Computed values

Compound & Space group & System & Method & Result & observed \\
\hline
AuGa & Pnma & - & DFT-PBEsol & mean density of states in a window of roughly ±0.2 eV centred on EF 0.227 states/eV per atom; melting point 644.6 K & melting point 461.3 °C (MnP type, congruent) \\
Ir₃HgN & Pm-3m & - & PW91 & mean density of states in a window of roughly ±0.2 eV centred on EF 0.862 states/eV per atom & - \\
Co3NiCu3Zn & P-6m2 & at 4 GPa & RPBE & mean density of states in a window of roughly ±0.2 eV centred on EF 0.794 states/eV per atom; spin polarization near the Fermi level -53.70 %; highest spin magnetic moment among all atomic sites 1.518 μB & - \\
IrCo₂NiAl₄ & Pmmm & biaxially strained by -1.5% in the (001) plane & DFT (r2SCAN) & mean density of states in a window of roughly ±0.2 eV centred on EF 0.286 states/eV per atom; spin polarization near the Fermi level 27.24 %; highest spin magnetic moment among all atomic sites 0.755 μB & - \\
NiNbS₄ & P-6m2 & biaxially strained by +2.4% in the (0001) plane & PBE+D3(BJ) & mean density of states in a window of roughly ±0.2 eV centred on EF 0.537 states/eV per atom; elastic strain energy 12.51 meV per atom; mean in-plane stress σ∥ (positive = tensile) 4.805 GPa & - \\
VHfTaS6 & P3m1 & - & PBE+D3(BJ) & mean density of states in a window of roughly ±0.2 eV centred on EF 0.351 states/eV per atom; spin polarization near the Fermi level 37.47 %; highest spin magnetic moment among all atomic sites 1.094 μB & - \\
Ir2Cu3Al3 & C2/m & - & DFT (r2SCAN) & mean density of states in a window of roughly ±0.2 eV centred on EF 0.274 states/eV per atom & - \\
Cu & Fm-3m & - & DFT-PBE & mean density of states in a window of roughly ±0.2 eV centred on EF 0.306 states/eV per atom; mean carrier speed at the Fermi energy 10.86 10⁵ m/s; G_VRH 49.92 GPa; modulus of elasticity (Hill average) 133.8 GPa; second-order elastic constant C11 173.5 GPa; second-order elastic constant C12 121.8 GPa & shear modulus 44.1 GPa (fcc, polycrystal, annealed bar), Young's modulus 120 GPa (hard drawn), C11 168.4 GPa (single crystal, 300 K, adiabatic), C12 123 GPa (fcc, single crystal, 298 K) \\